The (1 0 0) surface of potassium copper oxide (KCuO2) [Cmcm] (6.7-Å-thick slab) was studied in r²SCAN+D3(BJ)-ATM, where its surface formation energy equals 0.39 J/m2.
Within HSE06 hybrid DFT, P_As in Sc3AsS2 [C2/m] (substituted fraction x = 1/5) is found to have an electronic DOS in a window of about ±0.4 eV centered on the Fermi energy of 0.351 states/eV per atom.
Within HSEsol, Sn substituting for Ta in TiTa2 [I4/mmm] (1 in 18) is found to have an electronic DOS in a window of about ±0.4 eV centered on the Fermi energy of 1.101 states/eV per atom.
Within HSE06 hybrid DFT, Mn3Ni2 intermetallic [P4/mmm] (remark: doubtful: it includes the strain energy of another functional's geometry) is found to have an E_f of -0.25 eV per atom.
Within DFT (PBEsol), Cd5OS4 [I-4m2] is found to have a hole conductivity effective mass (directional harmonic mean) of 0.244 m_0, a G_H of 16.53 GPa, a polycrystalline Young's modulus (Hill) of 45.86 GPa, a single-crystal elastic constant C11 of 101.7 GPa and a single-crystal elastic constant C12 of 48.41 GPa.
Cd2HgSeTe2 [Cm] was studied in r2SCAN meta-GGA, where its E_f equals -0.49 eV per atom.
A neutral N vacancy (next to 2 Sc and 4 Y) in YScN2 [Pmmm] (24-atom cell, from the pure elements) was studied in DFT (PBEsol), where its defect formation energy equals 3.45 eV.
Te_Mg in magnesium carbide (MgC2) [P42/mnm] (6.25% Te doping) was studied in HSE06 hybrid DFT, where its calculated widest DOS gap near the Fermi level E_F equals 1.850 eV and its calculated highest occupied to lowest unoccupied eigenvalue gap equals 1.850 eV.
Within DFT (PBEsol), a neutral Sr vacancy in SrZrN2 [R-3m] (52-atom cell) is found to have a calculated widest DOS gap near the Fermi level E_F of 0.576 eV and a calculated highest occupied to lowest unoccupied eigenvalue gap of 0.000 eV.
TiNb2Cu intermetallic [P4mm] was studied in r2SCAN meta-GGA, where its mean atomic volume equals 16.2 Å³/atom.
Within DFT (PBEsol), Ca_Mg in MgNiAu6 intermetallic [P4/mmm] (substituted fraction x = 1/4) is found to have an electronic DOS in a window of about ±0.4 eV centered on the Fermi energy of 0.502 states/eV per atom.
Bi_Sn in SrIr2GaSn intermetallic [Cmme] (substituted fraction x = 1/6) was studied in DFT (PBEsol), where its electronic DOS in a window of about ±0.4 eV centered on the Fermi energy equals 0.452 states/eV per atom.
Within r2SCAN meta-GGA, C14 Laves phase Mg2Cu3Si is found to have a unit-cell edge length a of 4.979 Å, a lattice parameter c of 7.814 Å, a ρ_calc of 5.293 g/cm³, an average distance from each atom to its closest neighbor of 2.561 Å and an avg. distance from Mg to its 16 NNs of 2.912 Å. When it is measured, a = 5, c = 7.87 Å (MgZn2 type (C14)).
Ag5Cu intermetallic [Amm2] was studied in PET-MAD-S 1.6 (machine-learned potential), where its G_H equals 31.70 GPa, its polycrystalline Young's modulus (Hill) equals 85.29 GPa, its Poisson's ratio (Voigt–Reuss–Hill average) equals 0.345, its longitudinal sound velocity v_l (polycrystalline) equals 3.640 km/s, its polycrystalline transverse sound velocity equals 1.769 km/s and its θ_D from elastic constants equals 232.6 K.
A neutral P-on-V antisite in ZnPVO5 [C2/c] (32-atom cell) was studied in HSE06 hybrid DFT (remark: doubtful: the cell's symmetry or starting geometry may have kept it from a lower structure), where its calculated widest DOS gap near the Fermi level E_F equals 2.048 eV and its calculated highest occupied to lowest unoccupied eigenvalue gap equals 2.048 eV.
V_In (q = 0) (site 7 of 7) in indium gallium selenide (In7GaSe8) [P3m1] (48 atoms per supercell) was studied in r²SCAN+D3(BJ) (remark: doubtful), where its net spin magnetic moment per cell equals 0.333 μ_B and its largest on-site spin moment equals 0.023 μ_B.
The (0 1 0) surface of calcium silver germanide (CaAgGe2) [Pnma] (10.8-Å-thick slab) was studied in DFT (PBEsol), where its surface formation energy equals 0.95 J/m2.
Ge_Sn (q = 0) in SnGe10Si [P3m1] (48 atoms per supercell) was studied in LC-ωPBE, where its calculated widest DOS gap near the Fermi level E_F equals 4.475 eV and its calculated highest occupied to lowest unoccupied eigenvalue gap equals 4.475 eV.
Within HSE06 hybrid DFT, the (11-20) surface of rubidium potassium sodium arsenide (RbK3Na2As2) [P3m1] (10.6-Å-thick slab) is found to have an ionization potential (IP) of 2.94 eV.
The (110) surface of Sc4PdAg3 [P4/mmm] (4.7 Å film) was studied in r2SCAN meta-GGA, where its work function equals 3.53 eV.
Mg_i (q = 0) in CaMg2AsSb [P3m1] (45-site supercell, all Δμ = 0 relative to the elemental phases) was studied in DFT (PBEsol), where its defect formation energy equals 1.47 eV.
O_i (q = 0) in sodium calcium lutetium hydride (NaCaLuH6) [P-6] (54-site supercell, all Δμ = 0 relative to the elemental phases) was studied in DFT (PBEsol), where its defect formation energy equals -3.60 eV.
The (1 0 0) surface of Ca2Sc2Sb2P [I4/mmm] (4.8-Å-thick slab) was studied in r2SCAN meta-GGA, where its electronic DOS in a window of about ±0.2 eV centered on the Fermi energy equals 0.732 states/eV per atom.
Within DFT (PBEsol), Ti3Au3Zn3AlGa2 [P-1] is found to have an incompressibility of 135 GPa.